the gas-phase reaction RhCl3 + H2 → RhHCl2 + HCl by ωB97M(2)//PBE0-D3(BJ) (remark: not checked against measurements; a ground state's spin is unsure) → reaction enthalpy at 298 K -15.4 kJ/mol
gaseous [CuI]2 by PBE0-D3(BJ) → total dipole moment 0.01 D, E_HOMO -6.96 eV, calculated HOMO–LUMO gap 5.10 eV, vibrational zero-point energy 5.4 kJ/mol, S° at T = 298 K 368 J/(mol K), strongest infrared absorption peak, harmonic wavenumber 221 cm⁻¹
wurtzite AlN with Ca on 8.33% of the cation sites and V on 4.17% of the cation sites, stress-free, one quasi-random Al42Ca4V2N48 cell, single domain by LDA (remark: not checked against measurements) → second-order elastic constant C11 337 GPa, second-order elastic constant C12 140 GPa, second-order elastic constant C13 122 GPa, second-order elastic constant C33 293 GPa, second-order elastic constant C44 99 GPa
Ru [P63/mmc], interstitial B at the prismatic ⟨a⟩ edge dislocation, Burgers vector 1/3⟨11-20⟩, line along [0001], glide plane (1-100), one defect per 8.5 Å of line by r2SCAN on PBEsol geometries (remark: this method missed its lab check in other metals) → segregation energy to the dislocation, sign chosen so that positive means attraction 2.10 eV